Simulation summary

Calculations on O2Si (space group C2221) with r²SCAN yield a largest linear electro-optic coefficient of 0.22 pm/V, a maximum electro-optic figure of merit n³r of 0.68 pm/V and a maximum electro-optic figure of merit n³r/ε (ε along the field) of 0.18 pm/V. With r²SCAN and r²SCAN+rVV10, we obtain for Ba4Cl6O (space group P63mc) a largest linear electro-optic coefficient of 0.52 pm/V, a maximum electro-optic figure of merit n³r of 2.69 pm/V and a maximum electro-optic figure of merit n³r/ε (ε along the field) of 0.34 pm/V. With r²SCAN and r²SCAN+rVV10, we obtain for MoS2 (space group P-6m2) a largest linear electro-optic coefficient of 0.09 pm/V, a maximum electro-optic figure of merit n³r of 4.51 pm/V and a maximum electro-optic figure of merit n³r/ε (ε along the field) of 0.36 pm/V. With r²SCAN and r²SCAN+rVV10, we obtain for defect chalcopyrite CdGa2Se4 a largest linear electro-optic coefficient of 4.32 pm/V, a maximum electro-optic figure of merit n³r of 73.7 pm/V and a maximum electro-optic figure of merit n³r/ε (ε along the field) of 7.54 pm/V. Calculations on wurtz-kesterite Li2S4SnZn with r²SCAN yield a largest linear electro-optic coefficient of 2.09 pm/V, a maximum electro-optic figure of merit n³r of 21.4 pm/V and a maximum electro-optic figure of merit n³r/ε (ε along the field) of 2.79 pm/V. Calculations on β-AgO3V (space group Cm) with r²SCAN yield a largest linear electro-optic coefficient of 1.84 pm/V, a maximum electro-optic figure of merit n³r of 25.2 pm/V and a maximum electro-optic figure of merit n³r/ε (ε along the field) of 1.53 pm/V. Calculations on Nb3O24P6Sb (space group R3) with r²SCAN yield a largest linear electro-optic coefficient of 3.73 pm/V, a maximum electro-optic figure of merit n³r of 23.6 pm/V and a maximum electro-optic figure of merit n³r/ε (ε along the field) of 1.92 pm/V. Calculations on AsBi3O7 (space group R3m) with r²SCAN yield a largest linear electro-optic coefficient of 11.2 pm/V, a maximum electro-optic figure of merit n³r of 133 pm/V and a maximum electro-optic figure of merit n³r/ε (ε along the field) of 4.98 pm/V. With r²SCAN and r²SCAN+rVV10, we obtain for BaAg2SnTeS3 (space group P1) a largest linear electro-optic coefficient of 22.4 pm/V, a maximum electro-optic figure of merit n³r of 371 pm/V and a maximum electro-optic figure of merit n³r/ε (ε along the field) of 17.8 pm/V. With r²SCAN, we obtain for Al2GeS (space group I-42d) a largest linear electro-optic coefficient of 2.01 pm/V, a maximum electro-optic figure of merit n³r of 52.8 pm/V and a maximum electro-optic figure of merit n³r/ε (ε along the field) of 4.29 pm/V. With r²SCAN and r²SCAN+rVV10, we obtain for In2SSe (space group P3m1) a largest linear electro-optic coefficient of 12.7 pm/V, a maximum electro-optic figure of merit n³r of 167 pm/V and a maximum electro-optic figure of merit n³r/ε (ε along the field) of 27.0 pm/V. Calculations on Ag2AlGaS4 (space group I-4) with r²SCAN yield a largest linear electro-optic coefficient of 2.81 pm/V, a maximum electro-optic figure of merit n³r of 38.4 pm/V and a maximum electro-optic figure of merit n³r/ε (ε along the field) of 4.63 pm/V. With r²SCAN, we obtain for kurgantaite SrCaB5O9Cl·H2O a largest linear electro-optic coefficient of 5.35 pm/V, a maximum electro-optic figure of merit n³r of 24.8 pm/V and a maximum electro-optic figure of merit n³r/ε (ε along the field) of 1.80 pm/V. Calculations on CuAu-ordered AsGa2P with r²SCAN yield a largest linear electro-optic coefficient of 2.03 pm/V, a maximum electro-optic figure of merit n³r of 67.2 pm/V and a maximum electro-optic figure of merit n³r/ε (ε along the field) of 5.44 pm/V. Calculations on RhSSb (space group P213) with r²SCAN yield a largest linear electro-optic coefficient of 0.77 pm/V, a maximum electro-optic figure of merit n³r of 56.7 pm/V, a maximum electro-optic figure of merit n³r/ε (ε along the field) of 2.51 pm/V and an index of refraction of 4.199. Calculations on Al2AuCuO4 (space group P-6m2) with r²SCAN yield a largest linear electro-optic coefficient of 0.02 pm/V, a maximum electro-optic figure of merit n³r of 0.36 pm/V and a maximum electro-optic figure of merit n³r/ε (ε along the field) of 0.03 pm/V. Calculations on HgGa4P4Se (space group R3m) with r²SCAN yield a largest linear electro-optic coefficient of 5.98 pm/V, a maximum electro-optic figure of merit n³r of 181 pm/V and a maximum electro-optic figure of merit n³r/ε (ε along the field) of 12.5 pm/V. Calculations on LaN3Ta (space group Cm) with r²SCAN yield a largest linear electro-optic coefficient of 9.96 pm/V, a maximum electro-optic figure of merit n³r of 273 pm/V and a maximum electro-optic figure of merit n³r/ε (ε along the field) of 7.46 pm/V. Calculations on In2MgSe2Te2 (space group C2) with r²SCAN and r²SCAN+rVV10 yield a largest linear electro-optic coefficient of 6.29 pm/V, a maximum electro-optic figure of merit n³r of 118 pm/V and a maximum electro-optic figure of merit n³r/ε (ε along the field) of 11.8 pm/V. Calculations on Sc11Nb3O24 (space group P1) with r²SCAN yield a largest linear electro-optic coefficient of 3.34 pm/V, a maximum electro-optic figure of merit n³r of 36.0 pm/V and a maximum electro-optic figure of merit n³r/ε (ε along the field) of 1.12 pm/V. With r²SCAN, we obtain for AgCd2GaS4 (space group I-42m) a largest linear electro-optic coefficient of 3.45 pm/V, a maximum electro-optic figure of merit n³r of 48.3 pm/V and a maximum electro-optic figure of merit n³r/ε (ε along the field) of 5.28 pm/V. With r²SCAN, we obtain for AsO5P (space group P212121) a largest linear electro-optic coefficient of 0.37 pm/V, a maximum electro-optic figure of merit n³r of 2.03 pm/V and a maximum electro-optic figure of merit n³r/ε (ε along the field) of 0.27 pm/V. With r²SCAN, we obtain for BaNbVO6 (space group P3) a largest linear electro-optic coefficient of 6.88 pm/V, a maximum electro-optic figure of merit n³r of 61.7 pm/V and a maximum electro-optic figure of merit n³r/ε (ε along the field) of 3.12 pm/V. With r²SCAN and r²SCAN+rVV10, we obtain for SeTeZn2 (space group I-42d) a largest linear electro-optic coefficient of 3.34 pm/V, a maximum electro-optic figure of merit n³r of 64.4 pm/V and a maximum electro-optic figure of merit n³r/ε (ε along the field) of 6.45 pm/V. Calculations on AgAlSeTe (space group I212121) with r²SCAN and r²SCAN+rVV10 yield a largest linear electro-optic coefficient of 3.00 pm/V, a maximum electro-optic figure of merit n³r of 54.2 pm/V and a maximum electro-optic figure of merit n³r/ε (ε along the field) of 5.96 pm/V. Calculations on Li2TeO4 (space group P4122) with r²SCAN yield a largest linear electro-optic coefficient of 0.04 pm/V, a maximum electro-optic figure of merit n³r of 0.22 pm/V and a maximum electro-optic figure of merit n³r/ε (ε along the field) of 0.03 pm/V. With r²SCAN and r²SCAN+rVV10, we obtain for Ag2CdSe3SiTe (space group Cm) a largest linear electro-optic coefficient of 7.23 pm/V, a maximum electro-optic figure of merit n³r of 164 pm/V and a maximum electro-optic figure of merit n³r/ε (ε along the field) of 15.3 pm/V. Calculations on Na3Ca3GaP4 (space group P63mc) with r²SCAN yield a largest linear electro-optic coefficient of 2.58 pm/V, a maximum electro-optic figure of merit n³r of 45.2 pm/V and a maximum electro-optic figure of merit n³r/ε (ε along the field) of 2.84 pm/V. Calculations on Zn2SnSiN4 (space group I-4) with r²SCAN yield a largest linear electro-optic coefficient of 0.80 pm/V, a maximum electro-optic figure of merit n³r of 10.9 pm/V and a maximum electro-optic figure of merit n³r/ε (ε along the field) of 1.03 pm/V. With r²SCAN and r²SCAN+rVV10, we obtain for Cd2CuGaTe4 (space group I-42m) a largest linear electro-optic coefficient of 6.71 pm/V, a maximum electro-optic figure of merit n³r of 195 pm/V and a maximum electro-optic figure of merit n³r/ε (ε along the field) of 16.2 pm/V. Calculations on BCu2GaSe4 (space group I-4) with r²SCAN yield a largest linear electro-optic coefficient of 3.15 pm/V, a maximum electro-optic figure of merit n³r of 85.3 pm/V and a maximum electro-optic figure of merit n³r/ε (ε along the field) of 7.83 pm/V. Calculations on CdZn7Se8 (space group F-43m) with r²SCAN yield a largest linear electro-optic coefficient of 3.08 pm/V, a maximum electro-optic figure of merit n³r of 50.3 pm/V, a maximum electro-optic figure of merit n³r/ε (ε along the field) of 5.22 pm/V and an index of refraction of 2.539.